DFT results

r2SCAN meta-GGA gives sillenite Bi12GeO20 an elastic constant C66 of 25.3 GPa.
r2SCAN meta-GGA gives delta-NbN an elastic constant C66 of 75.0 GPa.
r2SCAN meta-GGA gives NH4Cl in P-43m an elastic constant C66 of 13.6 GPa.
r2SCAN meta-GGA gives V in Im-3m, #229 an elastic constant C66 of 15.5 GPa.
r2SCAN meta-GGA predicts that rock-salt SnTe in Fm-3m, #225 has an elastic constant C66 of 18.2 GPa.
r2SCAN meta-GGA predicts that infinite-layer LaNiO2 has an elastic constant C66 of 89.8 GPa.
When SnO2 (P42/mnm) is measured, the C66 is 207.4 GPa (cassiterite (rutile structure), 298 K). r2SCAN meta-GGA predicts that rutile SnO2 has an elastic constant C66 of 204 GPa.